DFT results

| formula | case | functional | remark | result |
|---|---|---|---|---|
| reaction C2H2* → 2 CH* on Al-terminated θ-CuAl2(001) | - | r²SCAN+rVV10//rev-vdW-DF2 | the same calculation in rev-vdW-DF2 missed its lab check; the surface itself rearranges | activation barrier from the adsorbed reactant 1.29 eV; energy of the transition state relative to the gas-phase reactant -1.18 eV |
| 0.25 ML O(hcp)/Ru(0001) in the (2×2) phase | reaction Ru(tmm)(CO)3 → C7H5O3Ru* + H* (by C-H scission, on the surface's metal atoms; Ru(tmm)(CO)3 = tricarbonyl(trimethylenemethane)ruthenium), 1.01 nm² of surface per supercell | optB88-vdW//r²SCAN+rVV10 | not checked against measurements | reaction energy (from the separated reactants to the adsorbed products, with the surface annealed) -1.79 eV |
| am-Ga2O3 | H atom (no metal; nearest O at 2.38 and 2.60 Å) with the most spin in its sphere at interstitial H (charge 0; as unbonded H; nearest metals Ga at 2.6 Å, Ga at 2.9 Å, Ga at 2.9 Å, Ga at 2.9 Å and Ga at 3.0 Å) | r²SCAN | a learned potential made the glass; the structure isn't a minimum in HSE06; this form is never the stable one in HSE06 | isotropic ¹H hyperfine coupling 1367 MHz; principal ¹H hyperfine value (smallest in size) 1364 MHz; principal ¹H hyperfine value (middle in size) 1367 MHz; principal ¹H hyperfine value (largest in size) 1371 MHz |
| first transition state in the aqueous cleavage of the Si-O bond of Si(OH)3-OZr(OH)3 (a cluster model of a silicate of Zr) by HF2⁻ | 3 further explicit waters, etchant at 1 mol/L, associative path; at this point: Si-F forms | B3LYP-D4/C-PCM | - | Si-O distance (bond to the leaving group) 1.637 Å; magnitude of the imaginary frequency 162 cm-1; Si-F distance (forming bond) 2.092 Å; angle between the forming bond and the bond to the leaving group 86 degrees |